## Mn2V5Zn3 in Pmma
r2SCAN results
density ρ: 6.88 g cm⁻³
signed distance to the hull of all other phases (positive above): 26 meV/atom
cohesive energy of the solid: 3.54 eV per atom
total DOS at the Fermi energy: 0.52 per eV per atom

## silver metasilicate in Cmc2_1
r²SCAN+rVV10 results
bulk modulus K: 94 GPa

## GaMn3RuSb5 in P3m1
r²SCAN+rVV10 results
remark: the magnetic order is undecided
maximum local magnetic moment: 3.94 μ_B
μ0M: 0.60 T
absolute spin polarisation at the Fermi level: 3 %
energy of the lowest non-ferromagnetic order relative to the ferromagnetic state: 0.0 meV per magnetic atom

## ScIn2N3 in Cmc21
r2SCAN results
density ρ: 5.78 g cm⁻³
signed distance to the hull of all other phases (positive above): 103 meV/atom
cohesive energy of the solid: 4.55 eV per atom

## Y2Cu2O5 in I41/amd
a study of an altermagnet's splitting in HSE06 (with r²SCAN's k-mesh correction) results
remark: from a coarse k-mesh
HSE06-calculated average altermagnetic (AM) splitting of opposite-spin bands: 0.101 eV

## Al4Co3Cu in Im-3m
r2SCAN results
shear modulus: 97 GPa
Young's modulus of elasticity: 241 GPa

## Ca2TaCrC2N2 in P63/mmc
r2SCAN results
density ρ: 6.38 g cm⁻³
signed distance to the hull of all other phases (positive above): 121 meV/atom
cohesive energy of the solid: 5.79 eV per atom
total DOS at the Fermi energy: 0.28 per eV per atom

## Mn2IrO6 in P-31m
r²SCAN+U results
maximum local magnetic moment: 2.64 μ_B
μ0M: 0.68 T
absolute spin polarisation at the Fermi level: 100 %
energy of the lowest non-ferromagnetic order relative to the ferromagnetic state: 5 meV per magnetic atom